At the hybrid DFT (HSE06) level, CaAu2SiSTe3 (Cm) shows an effective mass of electrons of 0.14 m₀.